compound  space group  functional  result
ZnRhTeO6  P-31c, trigonal  hybrid DFT (HSE06)  largest absolute integrated magnetization in any Rh atomic sphere 0.57 Bohr magnetons
Sc2ZrTiO (scandium zirconium titanium oxide)  P4/mmm, tetragonal  DFT (r2SCAN)  maximum ρλ over the transport axes 28.8 ×10⁻¹⁶ Ω m²